formula & space group & system & method & remark & result & measured \\
\hline
Bi3SbS3Te3 & Cm & - & PET-OMat-S (machine-learned potential) & - & atomic volume 33.9 Å³ per atom & - \\
rhombohedral ordered Mg$_{0.5}$Zn$_{0.5}$O (10-10) & R-3m & thickness t = 4.4 Å & HSE06@PBE & - & electron affinity (EA) 3.12 eV & - \\
orthorhombic CoSbO$_4$ (110) & Imma & thickness t = 4.2 Å & vdW-DF & - & E$_{surf}$ 0.91 J m-2 & - \\
1T-HfSe$_2$ & - & sheet, layer count 1 & r²SCAN+D3(BJ) & - & ΔH$_f$ -1.48 eV atom⁻¹ & - \\
orthorhombic TiMo$_2$Si$_6$ & C222 & neutral B interstitial (B$_{\mathrm{i}}$), supercell size: 36 atoms, reference: pure elements & optB88-vdW & doubtful: it includes the strain energy of another functional's geometry & defect formation energy 1.76 eV & - \\
orthorhombic MnCoPd$_2$ (110) & Pmmm & thickness t = 8.9 Å & DFT (PBE) & - & work function φ 4.72 eV & - \\
orthorhombic ordered In$_{0.4}$Ga$_{0.4}$Al$_{0.2}$As (100) & Imm2 & thickness t = 6.2 Å & DFT (PBEsol) & - & electron affinity (EA) 4.87 eV & - \\
orthorhombic Mn$_2$Fe$_3$ (001) & Immm & thickness t = 12.5 Å & MEAM (force field) & - & E$_{surf}$ 2.11 J m-2 & - \\
rock-salt CaSe & - & - & HSE06@PBE & - & calculated minimum direct band gap 4.118 eV & smallest direct gap 4.9 eV (NaCl type, single crystal, 2 K, direct gap at X point) \\
CrB-type VB (001) & - & thickness t = 5.9 Å & DFT (PBEsol) & - & work function φ 4.06 eV & - \\
triclinic ordered SnSe$_{1.25}$S$_{0.75}$ & P1 & - & DFT (r2SCAN) & - & calculated electronic band gap 1.87 eV & - \\
orthorhombic ordered ScTa$_{0.5}$Nb$_{0.5}$O$_4$ (010) & Cmmm & thickness t = 3.5 Å & DFT (PBE) & - & electron affinity (EA) 4.23 eV & - \\